With transition-state theory on r2SCAN+rVV10, we obtain for methoxo(methyl)bis(methylcyclopentadienyl)hafnium adsorbed on a full inhibitor layer of 3-hexyne (bound by hexyne → C6H9* + ½ H2; 3.4 per nm²) on bare (110) face of tungsten (1.48 nm² cell, gas at 10 Pa) (remark: not checked against measurements; with estimated vibrations) a log10 of the equilibrium site occupancy (fraction of sites) by the intact molecule at 250 °C, neglecting reactions of -8.6. Calculations on MoOF4 adsorbed on a-HfO2 with a surface OH coverage of 6.7 per nm² (1.19 nm² cell, gas at 10 Pa) with transition-state theory on HSE06-D3(BJ)//r2SCAN+rVV10 (remark: not checked against measurements; includes a rearrangement of the surface; one patch of a glass that a learned potential made; the adsorbed molecule has a nearly broken bond) yield a log10 of the equilibrium site occupancy (fraction of sites) by the intact molecule at 250 °C, neglecting reactions of 0.0. Calculations on triethylaluminium adsorbed on methylated amorphous SiO2 (a model of SiOCH), with 2.8 Si-CH3 and 1.4 OH per nm² (1.45 nm² cell, gas at 10 Pa) with transition-state theory on r2SCAN+rVV10 (remark: not checked against measurements; one patch of a glass that a learned potential made; the slab may have a lower form) yield a log10 of the equilibrium site occupancy (fraction of sites) by the intact molecule at 250 °C, neglecting reactions of -5.3. Calculations on bis(cyclopentadienyl)dihydridomolybdenum adsorbed on a full inhibitor layer of acetic acid (bound by AcOH → C2H3O* + O* + ½ H2; 3.9 per nm²) on bare (110) face of molybdenum (1.54 nm² cell, gas at 10 Pa) with transition-state theory on r2SCAN+rVV10 (remark: not checked against measurements; with estimated vibrations) yield a log10 of the equilibrium site occupancy (fraction of sites) by the intact molecule at 250 °C, neglecting reactions of -11.5. With transition-state theory on optB88-vdW//r2SCAN+rVV10, we obtain for RuO4 adsorbed on a full inhibitor layer of butanal (bound by butanal → C4H8O*; 0.9 per nm²) on amorphous Si3N4 with 4.3 NH2 and 4.3 NH per 100 Å² of surface (1.16 nm² cell, gas at 10 Pa) (remark: not checked against measurements; one patch of a glass that a learned potential made; the slab has a lower form; with estimated vibrations) a log10 of the equilibrium site occupancy (fraction of sites) by the intact molecule at 250 °C, neglecting reactions of -4.3. Calculations on MoCl5 adsorbed on a full inhibitor layer of ethanol (bound by EtOH → C2H5O* + ½ H2; 6.7 per nm²) on clean (100)-oriented TiN surface (1.78 nm² cell, gas at 10 Pa) with transition-state theory on optB88-vdW//r2SCAN+rVV10 (remark: not checked against measurements; each molecule is taken to wait as the bound ion; the adsorbed precursor is ionized, so this holds only at about one per cell; with estimated vibrations) yield a log10 of the equilibrium site occupancy (fraction of sites) by the intact molecule at 400 °C, neglecting reactions of -2.7. With transition-state theory on rev-vdW-DF2//r2SCAN+rVV10, we obtain for bis(cyclopentadienyl)ruthenium adsorbed on a full inhibitor layer of aniline (bound by aniline → C6H6N* + ½ H2; 1.9 per nm²) on bare (0001) face of ruthenium (1.57 nm² cell, gas at 10 Pa) (remark: not checked against measurements; with estimated vibrations) a log10 of the equilibrium site occupancy (fraction of sites) by the intact molecule at 250 °C, neglecting reactions of -5.9. Calculations on trichloro(cyclopentadienyl)hafnium adsorbed on a full inhibitor layer of acetylacetone (enol) (bound by Hacac → C5H7O2* + ½ H2; 2.7 per nm²) on bare (111) face of copper (1.48 nm² cell, gas at 10 Pa) with transition-state theory on r2SCAN+rVV10 (remark: not checked against measurements; it binds more strongly between the inhibitors; rates may be too high at low temperature; the inhibitors move aside, over an unknown barrier; with estimated vibrations) yield a log10 of the equilibrium site occupancy (fraction of sites) by the intact molecule at 250 °C, neglecting reactions of -5.7. With transition-state theory on optB88-vdW//r2SCAN+rVV10, we obtain for H2O adsorbed on a full inhibitor layer of acetic acid (bound by AcOH + OH* → C2H3O2* + H2O; 4.1 per nm²) on amorphous TiO2 with 4.1 OH per nm² (1.46 nm² cell, gas at 10 Pa) (remark: r2SCAN+rVV10 missed its lab check on layers' densities and losses; includes a rearrangement of the surface; one patch of a glass that a learned potential made) a log10 of the equilibrium site occupancy (fraction of sites) by the intact molecule at 250 °C, neglecting reactions of -6.6. Calculations on Mo(C6H6)2 adsorbed on a full inhibitor layer of acetic acid (bound by AcOH + OH* → C2H3O2* + H2O; 5.4 per nm²), less one molecule per cell, on a-Al2O3 with a surface OH coverage of 7.2 per nm² (1.11 nm² cell, gas at 10 Pa) with transition-state theory on optB88-vdW//r2SCAN+rVV10 (remark: not checked against measurements; a structure isn't fully relaxed; one patch of a glass that a learned potential made; the reference layer relaxed to a lower form; the slab has a lower form; with estimated vibrations) yield a log10 of the equilibrium site occupancy (fraction of sites) by the intact molecule at 250 °C, neglecting reactions of -3.8.